At the HSE06 level, the P-4m2 AlInAs2(100) [zincblende (110)]/F-43m GaAs(110) interface (remark: not checked against measurements) shows a valence band offset Ev(AlInAs2) − Ev(GaAs) of -0.08 eV and a conduction band offset Ec(AlInAs2) − Ec(GaAs) of 0.00 eV.
At the r2SCAN+rVV10 with HSE06 band edges level, the P4_2/mnm GeO2(100)/Amm2 BaTiO3(100) interface shows a valence band offset Ev(GeO2) − Ev(BaTiO3) of -0.84 eV and a conduction band offset Ec(GeO2) − Ec(BaTiO3) of -0.60 eV.
According to HSE06, the I-42d CuGaSe2(110)/Fd-3m Si(110) interface has a valence band offset Ev(CuGaSe2) − Ev(Si) of -0.38 eV.
According to r2SCAN+rVV10 with dielectric-dependent hybrid r2SCAN band edges, the I-42d CuAlTe2(110)/I-42d AgInSe2(110) interface (remark: not checked against measurements) has a valence band offset Ev(CuAlTe2) − Ev(AgInSe2) of 0.60 eV and a conduction band offset Ec(CuAlTe2) − Ec(AgInSe2) of 1.79 eV.
According to r2SCAN+rVV10 with HSE06 band edges, Cmc21 Gd3GaO6(110) on Fdd2 Au2O3(010) (remark: 4f levels left out) has a valence band offset Ev(Gd3GaO6) − Ev(Au2O3) of -0.11 eV and a conduction band offset Ec(Gd3GaO6) − Ec(Au2O3) of 2.71 eV.
At the r2SCAN+rVV10 level, the I-42d ZnGeAs2(100)/F-43m AlP(100) interface, lattice match 2 (remark: not checked against measurements) shows a valence band offset Ev(ZnGeAs2) − Ev(AlP) of 1.07 eV and a conduction band offset Ec(ZnGeAs2) − Ec(AlP) of -0.21 eV.
According to r2SCAN+rVV10 with HSE06 band edges, the P4_2/mnm MgF2(101)/P2_1/c ZrO2(110) interface has a valence band offset Ev(MgF2) − Ev(ZrO2) of -2.94 eV and a conduction band offset Ec(MgF2) − Ec(ZrO2) of 1.49 eV.
According to r2SCAN+rVV10 with HSE06 band edges, the Fm-3m MgO(100)/6H SiC(10-10) interface (remark: this method missed its lab check) has a valence band offset Ev(MgO) − Ev(SiC) of -1.36 eV and a conduction band offset Ec(MgO) − Ec(SiC) of 2.42 eV.
At the r2SCAN+rVV10 with HSE06 band edges level, the P-43m Cu3NbS4(110)/Fm-3m CaF2(110) interface shows a valence band offset Ev(Cu3NbS4) − Ev(CaF2) of 4.09 eV and a conduction band offset Ec(Cu3NbS4) − Ec(CaF2) of -2.83 eV.
At the r2SCAN+rVV10 with HSE06 band edges level, the I4_1/a BaWO4(101)/P-3m1 SrZn2As2(0001) interface shows a valence band offset Ev(BaWO4) − Ev(SrZn2As2) of -3.47 eV and a conduction band offset Ec(BaWO4) − Ec(SrZn2As2) of 1.66 eV.
At the r2SCAN+rVV10 with HSE06 band edges level, the Ibam Ba2ZnSb2(010)/Pnma SrGd2O4(001) interface (remark: 4f levels left out) shows a valence band offset Ev(Ba2ZnSb2) − Ev(SrGd2O4) of 3.50 eV and a conduction band offset Ec(Ba2ZnSb2) − Ec(SrGd2O4) of -0.97 eV.
At the r2SCAN+rVV10 with HSE06 band edges level, the F-43m CdTe(110)/P2_1/m HfSe3(001) interface shows a valence band offset Ev(CdTe) − Ev(HfSe3) of 0.27 eV and a conduction band offset Ec(CdTe) − Ec(HfSe3) of 0.73 eV.
According to r2SCAN+rVV10 with HSE06 band edges, I41/amd HfSiO4(100) on F-43m InP(110) has a valence band offset Ev(HfSiO4) − Ev(InP) of -3.45 eV and a conduction band offset Ec(HfSiO4) − Ec(InP) of 2.46 eV.
According to r2SCAN+rVV10 with HSE06 band edges, the R-3 MgPdF6(0001)/R-3 NiTiO3(0001) interface has a valence band offset Ev(MgPdF6) − Ev(NiTiO3) of -1.51 eV and a conduction band offset Ec(MgPdF6) − Ec(NiTiO3) of -1.44 eV.
At the r2SCAN+rVV10 with HSE06 band edges level, the P2_1/m TiS3(101)/Cm AlGa3N4(010) [wurtzite (11-20)] interface shows a valence band offset Ev(TiS3) − Ev(AlGa3N4) of 0.87 eV and a conduction band offset Ec(TiS3) − Ec(AlGa3N4) of -1.78 eV.
At the r2SCAN+rVV10 with HSE06 band edges level, the I4_1/amd In2S3(001)/P-4m2 InGaP2(001) [zincblende (100)] interface shows a valence band offset Ev(In2S3) − Ev(InGaP2) of -0.27 eV and a conduction band offset Ec(In2S3) − Ec(InGaP2) of -0.12 eV.
According to r2SCAN+rVV10, the I-42d CuInSe2(110)/P-4m2 AlInAs2(100) [zincblende (110)] interface (remark: not checked against measurements) has a valence band offset Ev(CuInSe2) − Ev(AlInAs2) of 0.21 eV and a conduction band offset Ec(CuInSe2) − Ec(AlInAs2) of -0.91 eV.
According to r2SCAN+rVV10 with HSE06 band edges, the P6_3mc AlN(10-10)/P4_12_12 TeO2(101) interface has a valence band offset Ev(AlN) − Ev(TeO2) of 0.39 eV and a conduction band offset Ec(AlN) − Ec(TeO2) of 1.91 eV.
At the r2SCAN+rVV10 with HSE06 band edges level, the P4_2/mnm RuIn3(101)/Pmc2_1 ScAlN2(110) [wurtzite (10-10)] interface shows a valence band offset Ev(RuIn3) − Ev(ScAlN2) of 2.08 eV and a conduction band offset Ec(RuIn3) − Ec(ScAlN2) of -1.57 eV.
According to r2SCAN+rVV10 with HSE06 band edges, the C2/m Ga4GeO8(001)/P-3m1 SrMg2N2(0001) interface has a valence band offset Ev(Ga4GeO8) − Ev(SrMg2N2) of -3.18 eV and a conduction band offset Ec(Ga4GeO8) − Ec(SrMg2N2) of -1.88 eV.
At the r2SCAN+rVV10 with HSE06 band edges level, the Fddd Sc2Se3(001)/P-3m1 SnS2(0001) interface shows a valence band offset Ev(Sc2Se3) − Ev(SnS2) of 1.97 eV and a conduction band offset Ec(Sc2Se3) − Ec(SnS2) of 0.94 eV.
According to r2SCAN+rVV10 with HSE06 band edges, the C2/c Ta2O5(110)/F-43m GaN(110) interface has a valence band offset Ev(Ta2O5) − Ev(GaN) of -1.37 eV and a conduction band offset Ec(Ta2O5) − Ec(GaN) of 0.31 eV.
At the r2SCAN+rVV10 with HSE06 band edges level, the I4_1/amd TiO2(112)/Fm-3m SrTe(100) interface shows a valence band offset Ev(TiO2) − Ev(SrTe) of -3.06 eV and a conduction band offset Ec(TiO2) − Ec(SrTe) of -1.67 eV.
At the r2SCAN+rVV10 with HSE06 band edges level, the P-4m2 Si3Ge(112) [diamond structure (110)]/Fm-3m CeO2(110) interface shows a valence band offset Ev(Si3Ge) − Ev(CeO2) of 2.41 eV and a conduction band offset Ec(Si3Ge) − Ec(CeO2) of -0.24 eV.